Calculated properties

Within r2SCAN+rVV10, a surface O atom (bonded to 3 Hf, and to Hf of the adsorbate; 1.1 Å below the adsorbate-free surface's top heavy atom) beside the adsorbed product of the step O-HfI3* + H2O → O-HfI2(OH)* + HI (earlier: HfI4 binds at O-H and loses I as HI) on hydroxylated monoclinic HfO2(-111), with 2.3 terminal OH and 2.3 bridging OH per nm² (coverage 0.76 per nm²) (remark: the product may have lower forms) is found to have a shortest bond length O-Hf of 2.06 Å, a longest bond length O-Hf of 2.37 Å and a bond length O-Hf (to the adsorbate) of 2.13 Å.